DFT results

SiH3Cl(ads) on Mo(110) by rev-vdW-DF2 (remark: this method missed its lab check on binding energies; some starts fell apart, so it may be short-lived) => adsorption Gibbs free energy ΔG_ads(T, p) at T = 200 °C and p = 10 Pa, harmonic approximation -1.36 eV, adsorption Gibbs free energy ΔG_ads(T, p) at T = 300 °C and p = 10 Pa, harmonic approximation -1.11 eV, adsorption Gibbs free energy ΔG_ads(T, p) at T = 400 °C and p = 10 Pa, harmonic approximation -0.86 eV
surface-bound HCN on (10-11)-oriented hexagonal MoSi2 with silicon termination by RPBE//rev-vdW-DF2 (remark: the same calculation in rev-vdW-DF2 missed its lab check on binding energies) => adsorption Gibbs free energy ΔG_ads(T, p) at T = 200 °C and p = 10 Pa, harmonic approximation 0.17 eV, adsorption Gibbs free energy ΔG_ads(T, p) at T = 300 °C and p = 10 Pa, harmonic approximation 0.44 eV, adsorption Gibbs free energy ΔG_ads(T, p) at T = 400 °C and p = 10 Pa, harmonic approximation 0.71 eV
SiH3N(C(CH3)(NCH3))(CH3) adsorbate on Ni–Si-terminated NiSi(111) by r2SCAN+rVV10//rev-vdW-DF2 (remark: the same calculation in rev-vdW-DF2 missed its lab check on binding energies; some starts fell apart, so it may be short-lived) => adsorption Gibbs free energy ΔG_ads(T, p) at T = 200 °C and p = 10 Pa, harmonic approximation -1.04 eV, adsorption Gibbs free energy ΔG_ads(T, p) at T = 300 °C and p = 10 Pa, harmonic approximation -0.69 eV, adsorption Gibbs free energy ΔG_ads(T, p) at T = 400 °C and p = 10 Pa, harmonic approximation -0.34 eV
WCl5(ads) on W(110) by r2SCAN+rVV10//rev-vdW-DF2 (remark: the same calculation in rev-vdW-DF2 missed its lab check on binding energies; some starts fell apart, so it may be short-lived) => adsorption Gibbs free energy ΔG_ads(T, p) at T = 200 °C and p = 10 Pa, harmonic approximation -4.69 eV, adsorption Gibbs free energy ΔG_ads(T, p) at T = 300 °C and p = 10 Pa, harmonic approximation -4.41 eV, adsorption Gibbs free energy ΔG_ads(T, p) at T = 400 °C and p = 10 Pa, harmonic approximation -4.12 eV
CH2CCH2(ads) on Cu(111) by rev-vdW-DF2 (remark: this method missed its lab check on binding energies) => adsorption Gibbs free energy ΔG_ads(T, p) at T = 200 °C and p = 10 Pa, harmonic approximation 0.62 eV, adsorption Gibbs free energy ΔG_ads(T, p) at T = 300 °C and p = 10 Pa, harmonic approximation 0.88 eV, adsorption Gibbs free energy ΔG_ads(T, p) at T = 400 °C and p = 10 Pa, harmonic approximation 1.13 eV
Al(Me-amd)(CH3)2 adsorbed on Ru(0001), Me-amd: N,N'-dimethylacetamidinate by rev-vdW-DF2 (remark: this method missed its lab check on binding energies; a bond is so stretched that an adsorbate may be little more than its pieces; some starts fell apart, so it may be short-lived) => adsorption Gibbs free energy ΔG_ads(T, p) at T = 200 °C and p = 10 Pa, harmonic approximation -0.98 eV, adsorption Gibbs free energy ΔG_ads(T, p) at T = 300 °C and p = 10 Pa, harmonic approximation -0.62 eV, adsorption Gibbs free energy ΔG_ads(T, p) at T = 400 °C and p = 10 Pa, harmonic approximation -0.26 eV
surface-bound AlH(CH3)F on aluminum-terminated RuAl(100) by rev-vdW-DF2 (remark: this method missed its lab check on binding energies) => adsorption Gibbs free energy ΔG_ads(T, p) at T = 200 °C and p = 10 Pa, harmonic approximation -0.93 eV, adsorption Gibbs free energy ΔG_ads(T, p) at T = 300 °C and p = 10 Pa, harmonic approximation -0.65 eV, adsorption Gibbs free energy ΔG_ads(T, p) at T = 400 °C and p = 10 Pa, harmonic approximation -0.37 eV
Cl adatom on the Al-terminated (110) surface of γ-TiAl by r2SCAN+rVV10//rev-vdW-DF2 (remark: the same calculation in rev-vdW-DF2 missed its lab check on binding energies; the slab's lower magnetic state isn't used) => adsorption Gibbs free energy ΔG_ads(T, p) at T = 200 °C and p = 10 Pa, harmonic approximation -2.65 eV, adsorption Gibbs free energy ΔG_ads(T, p) at T = 300 °C and p = 10 Pa, harmonic approximation -2.45 eV, adsorption Gibbs free energy ΔG_ads(T, p) at T = 400 °C and p = 10 Pa, harmonic approximation -2.25 eV